DFT results

| Compound | System | Theory | Remark | Result |
|---|---|---|---|---|
| additional He atom in a-W2N | in one cell, at the most stable site, with nearby atoms N 2.17, N 2.31, N 2.31, N 2.42, W 2.69, W 2.87, W 2.93, W 2.96, W 3.02, W 3.05, W 3.06, W 3.11 Å away, without zero-point energy | r²SCAN | not checked against measurements; a learned potential made the glass | solution energy at the most stable site per atom, relative to He gas 0.83 eV |
| additional Br atom in a-TiSi | in one cell, at the most stable site, with nearby atoms Ti 2.49, Ti 2.51, Ti 2.55, Ti 2.60, Ti 2.68 Å away, without zero-point energy | PBEsol on rescaled r²SCAN geometries | not checked against measurements; a site's energy may be too low, if the glass itself settled; a most stable site has a host atom moved to another place, and a lower one may have been missed; a learned potential made the glass | dissolution energy per atom from gaseous Br2 at the most stable site 0.22 eV |
| additional Br atom in a-Ta36Si14N50 | in one cell, at the most stable site, with nearby atoms Ta 2.60, Ta 2.65, Ta 2.75, N 2.82, Ta 2.91, N 2.92, N 2.93, N 2.99 Å away, without zero-point energy | RPBE on rescaled r²SCAN geometries | not checked against measurements; a most stable site has a host atom moved to another place, and a lower one may have been missed; a learned potential made the glass | dissolution energy per atom from gaseous Br2 at the most stable site -0.23 eV |
| additional F atom in a-W64B20N16 | in one cell, at the most stable site, with nearby atoms W 2.10, W 2.38, W 2.39 Å away, without zero-point energy | PBEsol on rescaled r²SCAN geometries | not checked against measurements; a cell of the glass isn't fully settled; a most stable site has a host atom moved to another place, and a lower one may have been missed; a learned potential made the glass | dissolution energy per atom from gaseous F2 at the most stable site -1.89 eV |
| additional Cl atom in a-Ru72B28 | in one cell, at the most stable site, with nearby atoms Ru 2.32, Ru 2.40, Ru 2.41, Ru 2.49, Ru 2.91, Ru 2.92, Ru 2.93 Å away, without zero-point energy | RPBE on rescaled r²SCAN geometries | not checked against measurements; a site's energy may be too low, if the glass itself settled; a cell of the glass isn't fully settled; a most stable site has a host atom moved to another place, and a lower one may have been missed; a learned potential made the glass | dissolution energy per atom from gaseous Cl2 at the most stable site 2.21 eV |
| additional H atom in a-W4N | in one cell, at the most stable site, with nearby atoms W 1.87, W 1.87, W 1.94 Å away, without zero-point energy | RPBE on rescaled r²SCAN geometries | not checked against measurements; a learned potential made the glass | dissolution energy per atom from gaseous H2 at the most stable site -0.06 eV |